Simulation summary

compound & case & method & remark & Zr 3d binding-energy shift from gaseous ZrF$_4$ (Fermi-level reference for the solid, vacuum-level reference for the gas) [eV] \\
\hline
orthorhombic-phase Hf$_{0.5}$Zr$_{0.5}$O$_2$ layer contacted on both sides by W(001), with oxygen added at 6.0 atoms nm⁻² & Zr atom (bonded to 6 O at 2.03 to 2.25 Å and 1 F at 2.09 Å; bonded to the added F; 3.2 Å into the orthorhombic Hf0.5Zr0.5O2 from the electrode's outer plane that the polarization points towards) at interstitial F (2.5 Å into the orthorhombic Hf0.5Zr0.5O2 from the electrode's outer plane that the polarization points towards) in a stack & r²SCAN ΔSCF & atoms' shifts narrowly missed their lab check; one small model of the interface; the stack has a lower, rebuilt form; includes a wider rearrangement of the stack; a final state screened by an electron from the metal, up to 1 eV under the poorly screened one; the oxide's binding energies are probably too high & -9.14 \\